Calculated properties

- Y<sub>2</sub>Rh(211) surface (I4/mcm, no. 140): r2SCAN meta-GGA (remark: on (211), C next to Y, H to Rh and Y) barrier to splitting gaseous CH4 in r2SCAN 0.696 eV, barrier to splitting adsorbed CH4 in r2SCAN 0.86 eV, transition-state energy for splitting CH4 in r2SCAN 0.70 eV, energy of CH4's fragments side by side in r2SCAN -0.57 eV
- In<sub>2</sub>GeSe(102) surface (I-42d, no. 122): r2SCAN meta-GGA (remark: on (102), C next to In, H to Ge) barrier to splitting gaseous CH4 in r2SCAN 1.758 eV, barrier to splitting adsorbed CH4 in r2SCAN 1.87 eV, transition-state energy for splitting CH4 in r2SCAN 1.76 eV, energy of CH4's fragments side by side in r2SCAN 0.45 eV
- PrIrGe (Pnma), (101) surface: r2SCAN meta-GGA (remark: on (101), C next to Pr, H to Ir and Pr) barrier to splitting gaseous CH4 in r2SCAN 0.583 eV, transition-state energy for splitting CH4 in r2SCAN 0.58 eV
- eta-MgZn<sub>2</sub>(10-10) surface (P6<sub>3</sub>/mmc, no. 194): r2SCAN meta-GGA (remark: on (10−10), C next to Mg, H to Mg and Zn) barrier to splitting gaseous CH4 in r2SCAN 1.602 eV, transition-state energy for splitting CH4 in r2SCAN 1.60 eV